KNa2Cu3Sb2 [R-3m, rhombohedral], temperature: 600, bands: hse06, doping: 20 | Boltzmann transport at a constant relaxation time (r2SCAN's bands fitted to HSE06's, with spin-orbit coupling) | constant-relaxation-time thermoelectric power for 10²⁰ electrons/cm³ at 600 K -227 uV/K | electron conductivity effective mass m*c (n = 10²⁰ cm⁻³, T = 600 K) 0.32 m₀ | n-type Nv*K* at 600 K and a carrier density of 10²⁰ cm⁻³ 8.3 | doping-optimized n-type power factor at 600 K for a 10 fs scattering time 53.0 μW/(cm K²) | doping-optimised n-type power factor along the most favourable axis at 600 K for a 10 fs scattering time 75.0 μW/(cm K²) | n-type power factor anisotropy at 600 K (best-axis peak over worst-axis value at the same doping) 8.4
As2Te2S [R-3m, rhombohedral], temperature: 600, doping: 20 | a constant relaxation time in r2SCAN | constant-relaxation-time thermoelectric power for 10²⁰ electrons/cm³ at 600 K -240 uV/K | thermopower at 600 K for hole doping of 10²⁰ cm⁻³ within the constant scattering time approximation 248 uV/K
CsPbSb [Cmc21, orthorhombic], temperature: 600, doping: 20 | a constant relaxation time in r2SCAN with spin-orbit coupling | constant-relaxation-time thermoelectric power for 10²⁰ electrons/cm³ at 600 K -201 uV/K | thermopower at 600 K for hole doping of 10²⁰ cm⁻³ within the constant scattering time approximation 166 uV/K